DFT-HSE06 run on scandium silver selenide (ScAgSe2) [P212121], (010) surface plane, 9.8 Å thick layer finished: IP = 6.3 eV